Ruddlesden-Popper form of Sr2TiO4, (001) film at -3% biaxial strain, space group Cmce; r2SCAN+rVV10 (remark: not checked against measurements); energy of the strained cell relative to the stress-free cell 168.1 meV per formula unit; mean in-plane stress (positive for tension) -9.1 GPa
CCHCC adsorbate on the Al/Ir-terminated IrAl(110) facet; rev-vdW-DF2; total net Bader charge summed over the adsorbate atoms -1.33 e; adsorbate-induced work function change, one adsorbate per 1.02 nm² -0.44 eV; highest harmonic vibrational frequency of the adsorbate 3071 cm^-1
amorphous phase of In-Ga-Zn-O with 3:1:2 cation stoichiometry, Ga atom (neighbours O at 1.84, 1.85 and 1.89 Å; H at 1.55 Å; nearest metal Ga at 3.00 Å; 1.55 Å from the defect) at an O vacancy holding one H (charge -1; as H on metal; the missing O was bonded to 2 In and 1 Ga; nearest metals Ga at 1.8 Å, In at 2.2 Å, In at 2.4 Å, Ga at 3.4 Å and Zn at 3.5 Å); LAK on r2SCAN geometries (remark: such values missed their lab check; a learned potential made the glass; it may ionize in a larger cell; metals trap two of the electrons, and in HSE06 such forms are almost never as stable as charge +1); gallium-71 quadrupolar coupling C_Q -22.7 MHz; asymmetry parameter η of the electric field gradient tensor 0.24
gas-phase dissociative electron attachment e⁻ + SnH3(tBu) → SnH3 + tBu⁻; CCSD(T)//ωB97X-D3(BJ) (remark: not checked against measurements); 0 K thermochemical limit for the reaction 2.61 eV
gaseous OsBr4, name: osmium tetrabromide; r2SCAN-D4//ωB97X-D3(BJ) (remark: a ground state's spin is unsure); singlet–quintet electronic energy gap (E_quintet − E_singlet) -0.02 eV; S–T gap E_triplet − E_singlet (without ZPVE) 0.24 eV
oxygen vacancy near the HfO2/Si(001) interface, within the amorphous HfO2 layer, 5.3 Å from its boundary with the upper (001) face of Si (interface 1), bonded neighbors of the site: 3 Hf; HSE06 (remark: one site in one model; one charge is only metastable; the defect moves or rebonds away from this site; not converged with the cell's size; a lower structure may be missing; this method missed its lab check; includes rebonding); unrelaxed charge transition level (+1 → +2, initial-state geometry) with respect to the valence band top of Si 0.23 eV; configuration coordinate displacement ΔQ for the +2/+1 transition 12.2 amu^½ Å
loss of one O atom from adsorbed MoOCl4 to the Mo(110) surface, leaving MoCl4* and O*, at a boron precoverage of 23.2 atoms per nm², cell cross-section 1.12 nm^2; RPBE//rev-vdW-DF2 (remark: an earlier saddle may be higher); transition-state level on the energy profile, with the gas-phase reactant as zero -0.01 eV
W2N (fcc metal with ordered N in half of its octahedral holes)(001) / fcc Cu(111) junction, bottom-to-top order, 3:10 surface-cell match, maximum strain 1.1%, 14° twist between close-packed rows of successive crystals; r²SCAN (remark: an idealized interface); interlayer spacing (between the lower W2N and the upper Cu) 2.35 Å; minimum interatomic distance d_min(N–Cu) from the lower W2N slab to the upper Cu slab 2.57 angstrom; minimum interatomic distance d_min(W–Cu) from the lower W2N slab to the upper Cu slab 2.58 angstrom